We ran r2SCAN on Ba₂Mg₆Zn in C2/m and found that its CIE L* is 86, its a* is 0.00, its CIELAB b* is 3 and its chroma in the CIE L*a*b* colour space is 3.

We ran r2SCAN on La₂PtIn in Cmcm and found that its CIE L* is 77, its a* is -3, its CIELAB b* is 11 and its chroma in the CIE L*a*b* colour space is 11.

When SrAg₃Al₂ in Cmcm is calculated with r2SCAN, the CIE L* is 82, the a* is 1, the CIELAB b* is 5 and the chroma in the CIE L*a*b* colour space is 5.

When Cu₈ZnGe₂ in Immm is calculated with r2SCAN, the CIE L* is 84, the a* is 8, the CIELAB b* is 15 and the chroma in the CIE L*a*b* colour space is 17.

We ran r2SCAN on ordered LiMg₁.₅Cd₀.₅Au in P4̄m2 and found that its CIE L* is 91, its a* is -10, its CIELAB b* is 51 and its chroma in the CIE L*a*b* colour space is 52.

When Nd₂Zn₆Ge₃ in P6̄2m is calculated with r2SCAN, the CIE L* is 82, the a* is -2, the CIELAB b* is 0.00 and the chroma in the CIE L*a*b* colour space is 2.

When Pd8SnBi2 in C2/m is calculated with r2SCAN, the CIE L* is 81, the a* is 0.00, the CIELAB b* is 4 and the chroma in the CIE L*a*b* colour space is 4.

We ran r2SCAN on Mg₂NiRhSb₂ in Ibam and found that its CIE L* is 63, its a* is 2, its CIELAB b* is -3 and its chroma in the CIE L*a*b* colour space is 4.

We ran r2SCAN on LaCu₂GaAl in I4̄m2 and found that its CIE L* is 79, its a* is 0.00, its CIELAB b* is 3 and its chroma in the CIE L*a*b* colour space is 3.

We ran r2SCAN on Ni3PtGe4 in Pm and found that its CIE L* is 78, its a* is 0.00, its CIELAB b* is 5 and its chroma in the CIE L*a*b* colour space is 5.

When Pd4Cu4Au in I4/mmm is calculated with r2SCAN, the CIE L* is 83, the a* is 1, the CIELAB b* is 7 and the chroma in the CIE L*a*b* colour space is 7.

We ran r2SCAN on Nb₃Zn₃N in Fd3̄m and found that its CIE L* is 77, its a* is -1, its CIELAB b* is 4 and its chroma in the CIE L*a*b* colour space is 4.

When ordered Mg₀.₈Zn₀.₂Cu in P4/mmm is calculated with r2SCAN, the CIE L* is 89, the a* is 2, the CIELAB b* is -1 and the chroma in the CIE L*a*b* colour space is 3.

We ran r2SCAN on Mg₂RuZn₃ in R3̄m and found that its CIE L* is 75, its a* is 1, its CIELAB b* is -6 and its chroma in the CIE L*a*b* colour space is 6.

When Fe₅Ni₂Ir in I4/mmm is calculated with r2SCAN, the CIE L* is 79, the a* is 0.00, the CIELAB b* is 4 and the chroma in the CIE L*a*b* colour space is 4.

When NaAgCl₃ in R3̄c is calculated with r2SCAN, the CIE L* is 48, the a* is -4, the CIELAB b* is 14 and the chroma in the CIE L*a*b* colour space is 14.